Formula, Space group, System, Method, Remark, Result
α-Al2O3, R-3c, "Zn on Al's site next to interstitial H, charge +1, spin 1/2, about C1 symmetry", r2SCAN on HSE06 geometries, -, combined contribution of all aluminum atoms to the net spin magnetisation -0.02 electrons; combined contribution of all hydrogen atoms to the net spin magnetisation 0.00 electrons; combined contribution of all oxygen atoms to the net spin magnetisation 1.00 electrons; combined contribution of all zinc atoms to the net spin magnetisation 0.02 electrons
wurtzite AlN, -, "cadmium replacing aluminum, charge state +1, total spin 1, approximate point group C1", hybrid DFT (HSE06), -, combined contribution of all aluminum atoms to the net spin magnetisation -0.01 electrons; combined contribution of all cadmium atoms to the net spin magnetisation 0.10 electrons; combined contribution of all nitrogen atoms to the net spin magnetisation 1.91 electrons
HfZrO₄, Pc, "pair made of yttrium replacing zirconium and aluminum replacing hafnium, polar orthorhombic, layer-by-layer Hf/Zr ordering on (001), defect charge -1, total spin 1/2, defect point group ≈ C1", PBEsol on HSE06 geometries, this charge is never the stable one, combined contribution of all aluminum atoms to the net spin magnetisation -0.01 electrons; combined contribution of all hafnium atoms to the net spin magnetisation -0.01 electrons; combined contribution of all oxygen atoms to the net spin magnetisation 1.02 electrons; combined contribution of all yttrium atoms to the net spin magnetisation 0.00 electrons; combined contribution of all zirconium atoms to the net spin magnetisation -0.01 electrons